First-principles data

Formula, Space group, Functional, Remark, Energy of formation [eV/atom]
In₃AlGa₂N₆, Cm, PET-MAD-S 1.6+D3(BJ) (machine-learned potential), -, -0.54
Hf₂GeSi₃, C2, PBEsol, -, -0.58
AgBiTeCl₂, Cmcm, SevenNet-l3i5+D3(BJ) (machine-learned potential), -, -0.57
Ta₂CN, Imm2, PW91, doubtful: it includes the strain energy of another functional's geometry, -0.87
Hf₈AlGe₃, P422, PET-OMat-S (machine-learned potential), -, -0.56
Ti₄Si₃Ge, Fmmm, PBE, doubtful: it includes the strain energy of another functional's geometry, -0.50
Na₂TaNbO₆, P4/m, optB86b-vdW, doubtful: it includes the strain energy of another functional's geometry, -2.78
InAl₄P₃As₂, Imm2, LDA, doubtful: it includes the strain energy of another functional's geometry, -0.49